DFT results

## Al2 La1 Lu1 O6 (P4/mmm, No. 123)
HSE06 results
theoretical energy band gap: 4.70 eV

## Ga2 Mg1 O6 Si1 (R3, No. 146)
HSE06 results
remark: doubtful: it includes the strain energy of another functional's geometry
ΔH_f: -2.39 eV atom⁻¹

## Cl3 Rb1 (R3̄m, No. 166)
PBEsol+D3(BJ) results
average volume per atom: 40.5 Å³/atom

## V2OH2F2 (C2/c), +3.6% shear strain between [010] and [001]
HSE06 results
largest local spin magnetic moment μ_spin: 1.568 μB
strain energy per atom: 3.171 meV/atom
τ_shear: 2.562 GPa